| compound | space group | system | functional | remark | valence band maximum below the vacuum level [eV] | lab value |
|---|---|---|---|---|---|---|
| tetragonal ordered In$_{0.8}$Ga$_{0.2}$Sb(1 0 0) surface | I$\bar{4}$m2 | 7.0 Å film | PBE | - | 4.56 | - |
| wurtzite ZnS(11$\bar{2}$0) surface | P6$_{3}$mc | 5.7 Å film | HSE06@PBE | - | 7.04 | ZnS (phase not stated): ionisation energy = 7.5 eV |
| orthorhombic BaH$_{2}$(0 0 1) surface | - | 15.5 Å film | PBE | - | 3.68 | - |
| monoclinic ordered SnS$_{0.5}$Se$_{1.5}$ | Pm | 2D sheet, 2 layers | PBE0@PBE | doubtful | 6.94 | - |